DFT results

Crystal  Symmetry  Case  Method  Remark  Result
Mg<sub>2</sub>PdY  Cmcm  gold at the palladium position, 1 in 6  HSE06  -  substitution energy 0.30 eV
CaZn11  I41/amd  Mg substituting for Zn (site 1 of 3), 1 in 22  LDA  doubtful: it includes the strain energy of another functional's geometry  substitution energy -0.24 eV
4Hb-S<sub>2</sub>Ta  -  tellurium at the sulfur position (site 1 of 2), 1 in 24  rVV10  -  DOS near E<sub>F</sub> (about ±0.4 eV) 0.545 states/eV per atom
Pb<sub>2</sub>Pd  I4/mcm  -  HSE06  doubtful: it includes the strain energy of another functional's geometry  E<sub>form</sub> -0.31 eV/atom
O<sub>2</sub>Zr<sub>3</sub>(10-11) slab  R-3c  6.9 Å film  r2SCAN+D3(BJ)  -  workfunction 2.94 eV
MgSn4Se5  C2/m  -  HISS  -  DOS near E<sub>F</sub> (about ±0.4 eV) 0.033 states/eV per atom
Au<sub>3</sub>Y<sub>4</sub>Zn  Pmm2  neutral yttrium-on-gold antisite (site 2 of 3), 32-atom cell  SG4  -  DOS near E<sub>F</sub> (about ±0.4 eV) 0.912 states/eV per atom
Ir<sub>6</sub>MoRh  P-6m2  neutral boron interstitial defect, 24-atom cell, from the pure elements  PET-OMat-S (machine-learned potential)  -  formation enthalpy 1.35 eV
ScZrZn2  P4/mmm  -  r2SCAN+SOC  -  E<sub>form</sub> -0.37 eV/atom
AgLa<sub>4</sub>Mg<sub>3</sub>  P4/mmm  mercury at the silver position, 1 in 4  r2SCAN  -  lattice parameter a 3.960 angstrom; c-axis length 15.61 angstrom; average distance from the dopant site to its 8 nearest neighbors 3.363 angstrom; ΔV<sub>atom</sub>/V<sub>atom</sub> 0.426 %
SrMg2O3  Immm  (100) surface, 8.3 Å film  HISS+SOC  -  E<sub>vac</sub> − E<sub>CBM</sub> 1.78 eV
MgMn<sub>2</sub>O<sub>8</sub>  P-3m1  2D sheet, 2 layers  LDA  -  VBM depth below vacuum 8.66 eV